First-principles data

With WC, we obtain for BaHfTe3 (R-3c) (remark: doubtful: it includes the strain energy of another functional's geometry) an enthalpy of formation of -1.1 eV/atom.
With revTPSS, we obtain for CHfNTi (P-6m2, #187) (remark: doubtful: it includes the strain energy of another functional's geometry) an enthalpy of formation of -1.3 eV/atom.
With PET-MAD-S 1.6 (machine-learned potential), we obtain for AlIn4P4Sb (P1, #1) an enthalpy of formation of -0.4 eV/atom.
Calculations on Rb2KIrCl6 (I4/m) with rMS-RPBEl yield an enthalpy of formation of -1.3 eV/atom.
With PBEsol+D3(BJ), we obtain for the sodium lithium cesium sulfide NaLiCs2S2 (C2/m, #12) (remark: doubtful: it includes the strain energy of another functional's geometry) an enthalpy of formation of -1.1 eV/atom.
Calculations on LaInO3 (P21/m) with GGA-PBEsol yield an enthalpy of formation of -2.5 eV/atom.
Calculations on the magnesium lead fluoride MgPbF6 (R-3, #148) with SevenNet-l3i5 (machine-learned potential) yield an enthalpy of formation of -2.6 eV/atom.
With HSE, we obtain for intermetallic La5YAu4In2 (I4mm, #107) an enthalpy of formation of -0.7 eV/atom.